{"formula": "amorphous form of InGaZnO4", "case": "In atom (bonded to 5 O; 3.48 Å from the defect) at interstitial H (charge -1; as a hydroxyl; nearest metals Zn at 2.4 Å, Zn at 2.5 Å, In at 2.6 Å, Zn at 3.0 Å and Ga at 3.4 Å)", "xc": "r2SCAN meta-GGA", "remark": "such values missed their lab check, which had only other elements; a learned potential made the glass; metals trap two of the electrons, and in HSE06 such forms are almost never as stable as charge +1", "indium-115 quadrupolar coupling C_Q [MHz]": 205, "EFG tensor asymmetry": 0.74}